Simulation summary

Formula	Space group	Theory	Remark	Result
LiTi4CuAs2	I4/mcm	DFT-r2SCAN	the magnetic order is undecided	maximum on-site magnetic moment 0.69 Bohr magnetons; net magnetization 0.00 T; abs((N_↑ − N_↓)/(N_↑ + N_↓)) at E_F 0.0 %; FM stabilisation energy against the most favourable competing order -3 meV per magnetic atom
Rb2Cd(CO3)2	R-3m	DFT-r2SCAN	-	shear modulus μ 14 GPa; E-modulus 38 GPa
MnCuAsS	Cmcm	DFT-r2SCAN	-	volume per atom 19.4 A^3/atom
BeMnF4	I4_1/amd	PBE0	-	electronic band gap at the PBE0 level 7.52 eV